Simulation summary

Pbcn ZrO2 (111) slab in vacuum (3 cation layers), Miller indices referred to a 5.0 × 5.6 × 5.2 Å cell, clean surface; r2SCAN+rVV10 (remark: not checked against measurements; the Pbcn crystal isn't quite a minimum; it may have no barrier to the lower form; only metastable; the k-mesh can miss a band edge); ionization energy of the surface with the higher vacuum level: 7.13 eV; ionization potential (IP) at the face with the lower vacuum level: 6.68 eV; E_vac − E_CBM at the surface with the higher vacuum level: 3.24 eV; electron affinity χ at the face with the lower vacuum level: 2.78 eV; theoretical E_g (counting any surface states): 3.89 eV
unsupported (110) slab of rutile SnO2 (space group P42/mnm) containing 4 cation layers, 2 adsorbed HF per face in a 2×1 cell (43 Å²); r2SCAN+rVV10 (remark: not checked against measurements; sensitive to the arrangement of H; the k-mesh can miss a band edge); two-surface average ionization energy (IE): 8.67 eV; electron affinity E_vac − E_C (avg. of both sides): 6.41 eV; theoretical E_g (counting any surface states): 2.26 eV
a free-standing (-111) film of 6 cation layers cut from monoclinic (P21/c) ZrO2, bare, doped with 1 Nb for Zr and 1 N for O per 44 Å² cell, dopants in the second cation layer; one-shot HSE06 on r2SCAN+rVV10 orbitals and geometries (remark: not checked against measurements; the k-mesh can miss a band edge); E_vac − E_VBM at the surface closest to the dopants: 7.55 eV; ionisation potential of the surface furthest from the dopants: 7.42 eV; surface electron affinity on the side of the slab closer to the dopants: 2.93 eV; E_EA at the face opposite the dopant side: 2.79 eV; theoretical E_g (counting any surface states): 4.62 eV
freestanding (001)-oriented tetragonal Hf0.5Zr0.5O2 (P42/nmc) thin film with a thickness of 6 cation layers, indices defined for lattice constants 3.6, 3.6, 5.2 Å, hafnium and zirconium occupying alternate planes, double-sided adsorption with 4 H2O per side in a 26 Å² cell; r2SCAN+rVV10 (remark: the same calculation in HSE06 missed its lab check; it may have no barrier to the lower form; some molecules are loosely bound and turn easily; sensitive to the arrangement of H; only metastable; the k-mesh can miss a band edge); ionization energy (IE) from the bulk VBM to the higher of the two faces' vacuum levels: 7.59 eV; ionization energy from the bulk VBM at the surface with the lower vacuum level: 7.50 eV
isolated slab with 6 metal-atom layers built from bulk ferroelectric Pca21 Hf0.5Zr0.5O2 in the (010) orientation, polar axis c, Hf and Zr in alternate planes, 2×1 cell, bare, doped with 1 Ge for Hf per 53 Å² cell, dopants in the outermost cation layer; r2SCAN+rVV10 (remark: not checked against measurements; the k-mesh can miss a band edge); E_vac − E_VBM at the surface closest to the dopants: 7.83 eV; ionisation potential of the surface furthest from the dopants: 8.08 eV; surface electron affinity on the side of the slab closer to the dopants: 3.65 eV; E_EA at the face opposite the dopant side: 3.90 eV; theoretical E_g (counting any surface states): 4.18 eV
unsupported (001) nanosheet of 6 cation layers taken from the θ polymorph of Al2O3 (C2/m), indexed with a = 11.8 Å, b = 2.9 Å, c = 5.6 Å, clean slab biaxially strained by -2%; HSE06 on r2SCAN+rVV10 geometries (remark: this method missed its lab check; the k-mesh can miss a band edge); ionization energy from the bulk VBM averaged over both surfaces: 11.17 eV
unsupported 6-cation-layer HfO2 (001) slab cleaved from the monoclinic P21/c phase, 2 × 1 lateral supercell, no passivation, Sc_Hf ×2 and V_O ×1 per 53 Å² cell, dopants in the outermost cation plane; r2SCAN+rVV10 (remark: not checked against measurements; the k-mesh can miss a band edge); E_vac − E_VBM at the surface closest to the dopants: 7.15 eV; ionisation potential of the surface furthest from the dopants: 7.40 eV; surface electron affinity on the side of the slab closer to the dopants: 2.97 eV; E_EA at the face opposite the dopant side: 3.22 eV; theoretical E_g (counting any surface states): 4.18 eV
a free-standing (001) film of 6 cation layers cut from monoclinic (P21/c) ZrO2, 2×1 cell, bare, doped with 2 Y for Zr and 1 O vacancy per 54 Å² cell, dopants in the middle layers; one-shot HSE06 on r2SCAN+rVV10 orbitals and geometries (remark: not checked against measurements; the doped film is only metastable; the k-mesh can miss a band edge); ionization energy of the surface with the higher vacuum level: 8.90 eV; ionization potential (IP) at the face with the lower vacuum level: 8.85 eV; E_vac − E_CBM at the surface with the higher vacuum level: 3.72 eV; electron affinity χ at the face with the lower vacuum level: 3.66 eV; theoretical E_g (counting any surface states): 5.19 eV
substrate-free ultrathin film of anatase-type TiO2 (parent space group I41/amd, (101) orientation, 6 cation layers), 2×1 lateral cell (39 Å²), no adsorbates, 2 substitutional La at Ti sites and 1 V_O, dopants in the subsurface cation layer; r2SCAN+rVV10 (remark: not checked against measurements; the k-mesh can miss a band edge); E_vac − E_VBM at the surface closest to the dopants: 7.37 eV; ionisation potential of the surface furthest from the dopants: 7.71 eV; surface electron affinity on the side of the slab closer to the dopants: 4.60 eV; E_EA at the face opposite the dopant side: 4.93 eV; theoretical E_g (counting any surface states): 2.78 eV